{"compound": "cubic Mg₂SmNd", "space_group": "Fm3̄m, No. 225", "system": "on the lattice of Li2SmNd", "method": "DFT-PBEsol", "mean nearest-neighbour distance [angstrom]": 3.314, "mean bond length between the Mg site and its 8 nearest neighbours [angstrom]": 3.314}